crystal  symmetry  case  theory  calculated Eg [eV]
Ag3 Hf1 S4 Tl1  P-43m  -  RS-DDH  3.18
CrAu5  C2/m  -  PBEsol+SOC  0.00
As1 Ga4 N1 P2  P3m1  on the lattice of Al4NP2As  DFT-HSE06  0.00
As2 B2 C2 La3  C2/m  -  DFT-r2SCAN  0.00
Tl6AlGaPtO8  F-43m  -  B3PW91  1.90
Ni1 Si2 Zr1  Pmn2_1  -  SCAN  0.00
Hf2 Sn3 Te10  P-3m1  -2% biaxial strain in the (0001) plane  MVS  0.00
Al1 Ga6 N3 Sb4  Imm2  on the lattice of Ga6AlN3As4  DFT-HSE06  0.00
As1 Cd2 Cs1 Rb1 Sb1  Amm2  -  DFT (LDA)  0.00
Ge4 S1 Te3  R3m  +1% biaxial strain in the (0001) plane, other dimensions held  TPSSh  0.68
Ba2 O6 Sb1 Tl1  Fm-3m  -4.5% biaxial strain in the (001) plane  DFT-HSE06  1.62
Nb1 Ta5  P-3m1  +1.5% uniaxial strain along [0001]  DFT-PBEsol  0.00